DFT results

* Zn<sub>7</sub>GeS<sub>12</sub>H<sub>12</sub>Cl<sub>2</sub>F<sub>2</sub> (space group P1): r2SCAN meta-GGA density 2.60 g/cm³, cohesive energy 2.96 eV/atom
* MgSnN<sub>2</sub> (magnesium tin nitride) (space group Pna2<sub>1</sub>): r2SCAN meta-GGA density 5.11 g/cm³, energy above competing phases -108 meV/atom, cohesive energy 4.12 eV/atom
* Ti<sub>2</sub>Mn<sub>2</sub>Sr<sub>3</sub>BaO<sub>12</sub> (space group P6<sub>3</sub>/mmc): r2SCAN meta-GGA density 5.53 g/cm³, energy above competing phases 7 meV/atom, cohesive energy 5.90 eV/atom
* Al<sub>2</sub>Ta<sub>3</sub>Ti<sub>5</sub>B<sub>4</sub>C<sub>4</sub> (space group P6<sub>3</sub>/mmc): r2SCAN meta-GGA density 7.54 g/cm³, energy above competing phases 51 meV/atom, cohesive energy 6.95 eV/atom, states at Fermi level 0.25 per eV per atom
* InZn<sub>16</sub>Cd<sub>15</sub>PTe<sub>31</sub> (space group Cm): HSEsol density 5.80 g/cm³
* La15Pt44B16 (space group I4/mmm): r2SCAN meta-GGA density 14.34 g/cm³, energy above competing phases 24 meV/atom, cohesive energy 6.39 eV/atom, states at Fermi level 0.21 per eV per atom
* AuCu3-type Ga<sub>3</sub>Sc: r2SCAN meta-GGA density 6.25 g/cm³, energy above competing phases -45 meV/atom, cohesive energy 3.65 eV/atom, states at Fermi level 0.43 per eV per atom
* Sr2TeBr2 (space group R-3m): r²SCAN+rVV10 density 4.16 g/cm³, cohesive energy 4.08 eV/atom